DFT results

clean GaAs(110), surface Ga atom (bonded to 3 As, and to O of the adsorbate; 0.5 Å below the adsorbate-free surface's top heavy atom; one of 2 alike) beside intact adsorbed O2, surface coverage 0.74 nm⁻² by PBEsol ΔSCF on r²SCAN+rVV10 geometries (remark: its lab check passed, but had no case like this; a bond of the surface opens) → Ga 2p3/2 chemical shift referenced to the substrate's own Ga 2p3/2 line 0.25 eV
bare (010) β-Ga2O3, surface Ga atom (bonded to 3 O, and to F of the adsorbate; 0.1 Å above the adsorbate-free surface's top heavy atom) beside reacted MoF6 (split into F4Mo (on Ga and O) and 2 × F (on Ga)), surface coverage 0.73 nm⁻² by PBEsol ΔSCF on r²SCAN+rVV10 geometries (remark: its lab check passed, but had no case like this; the surface is metastable, as it has a lower form; other products may be lower) → Ga 2p3/2 chemical shift referenced to the substrate's own Ga 2p3/2 line -0.46 eV
clean GaN(10-10), surface Ga atom (bonded to 3 N, and to Cl of the adsorbate; level with the adsorbate-free surface's top heavy atom; one of 2 alike) beside intact adsorbed TiCl4, surface coverage 1.01 nm⁻² by HSE06 ΔSCF on r²SCAN+rVV10 geometries (remark: its lab check passed, but had no case like this; partly dissociated, with a bond stretched by over 18%) → Ga 2p3/2 chemical shift referenced to the substrate's own Ga 2p3/2 line 0.37 eV